Computed values

* Ta3NbW2Pt2 in Pmm2: r2SCAN+rVV10 volume 16.6 Å3/atom
* intermetallic Ru₂FeAl in Fm3̄m: r²SCAN (remark: not the ground state) polycrystalline transverse sound velocity 3.813 km/s, Debye temperature from elastic constants 535.7 K
* magnesium zinc sulfide (MgZnS₂) in Pmc2₁, [010] axis strained uniaxially by -3.6%: TASK electron band mass 0.30 m₀
* cesium tantalum selenide (Cs₃TaSe₄) in I4̄2m: PET-OMAD-S (machine-learned potential) (remark: without LO-TO splitting) maximum zone-center phonon frequency (no LO-TO splitting) 273 cm^-1
* BaY2Hg4 in Immm: r2SCAN+SOC (remark: doubtful: it includes the strain energy of another functional's geometry) formation energy per atom -0.64 eV/atom
* rubidium lithium platinum fluoride (RbLiPtF₆) in P3̄1m: HSE06 (remark: doubtful: it includes the strain energy of another functional's geometry) formation energy per atom -1.53 eV/atom
* CsGeO6Cl in P312: MACE-MPA-0 (machine-learned potential) volume 16.0 Å3/atom
* As₂CsMg₃NZn in Pmm2: PBEsol formation energy per atom -0.40 eV/atom
* intermetallic Ag₃Rh₃Cu₆Al₄ in Cm: PBEsol d_avg (Cu site to first-shell neighbours) 2.715 Å
* intermetallic AgAl₄ in R3̄m, [11̄00] axis strained uniaxially by -3.6%: r²SCAN calculated band gap E_g 0.00 eV
* bismuth ruthenium cobalt oxide (Bi₂RuCoO₆) in C2/m: PBEsol volume 11.7 Å3/atom
* GeNi₂Si in Fm3̄m: r²SCAN (remark: without LO-TO splitting) maximum zone-center phonon frequency (no LO-TO splitting) 225 cm^-1